We ran rev-vdW-DF2 on the reaction CH3OH* → CH3O* + H* on Mo(110) precovered with 12.5 CO per nm² (1.12 nm² cell) (remark: this method missed its lab check on clean surfaces' barriers; any barrier to entering the layer is left out) and found that its transition-state energy relative to the gas-phase reactant is 0.05 eV.
We ran rev-vdW-DF2 on the reaction Ir(EtCp)(chd)* → Ir(cyclo[CH2CHCHCHCHCH])(EtCp)* + H* on Ir(111) precovered with 5.0 O per nm² (1.61 nm² cell, chd: 1,3-cyclohexadiene) (remark: this method missed its lab check on clean surfaces' barriers; any barrier to entering the layer is left out) and found that its transition-state energy relative to the gas-phase reactant is -0.81 eV.
We ran rev-vdW-DF2 on the step Ru(acac)2(CO)2* → Ru(CH3C(O)CHC(CH2)O)(acac)(CO)2* + H* on an Ru(0001) slab carrying 5.7 preadsorbed NH per nm² (1.59 nm² cell, acac: acetylacetonate) (remark: this method missed its lab check on clean surfaces' barriers; any barrier to entering the layer is left out) and found that its transition-state energy relative to the gas-phase reactant is -2.15 eV.
We ran RPBE//rev-vdW-DF2 on the reaction Rh(MeCp)(chd)* → Rh(cyclo[CH2CHCHCHCHCH])(MeCp)* + H* on Rh(211) precovered with 7.3 CO per nm² (1.78 nm² cell, chd: 1,3-cyclohexadiene) (remark: the barrier may be too low, as DFT didn't follow the whole path) and found that its transition-state energy relative to the gas-phase reactant is 1.95 eV.
When the reaction MoH2Cp2* → MoHCp2* + H* on Si-terminated tetragonal MoSi2(112) precovered with 6.1 Cl per nm² (1.65 nm² cell) is calculated with r2SCAN+rVV10//rev-vdW-DF2 (remark: the same calculation in rev-vdW-DF2 missed its lab check on clean surfaces' barriers; the surface itself rearranges; the layer rearranges into a higher form than its reference, and a lower one may exist; the search may have missed a lower arrangement of the layer; may include a further rebuilding of the surface; getting through the layer probably has a higher barrier), the transition-state energy relative to the gas-phase reactant is -0.61 eV.
We ran r2SCAN+rVV10//rev-vdW-DF2 on the reaction Ni(tmeda)Cl2* → Ni(tmeda)Cl* + Cl* on Ni/Si-terminated NiSi(111) precovered with 2.6 Si per nm² (1.54 nm² cell, tmeda: tetramethylethylenediamine) (remark: the same calculation in rev-vdW-DF2 missed its lab check on clean surfaces' barriers; the surface itself rearranges; may be bound too weakly, as this method favours another spin; further bonds break past the saddle) and found that its transition-state energy relative to the gas-phase reactant is -1.34 eV.